DFT results

Cu self-diffusion along the Σ5 (001) twist grain boundary in fcc Cu; PBEsol (remark: the same calculation in r2SCAN missed its lab check); activation energy for Cu vacancy migration along [310]: 0.17 eV; activation energy for Cu vacancy migration along [1̄30]: 0.19 eV; energy barrier for migration of copper self-interstitials parallel to [310]: 0.20 eV; energy barrier for migration of copper self-interstitials parallel to [1̄30]: 0.20 eV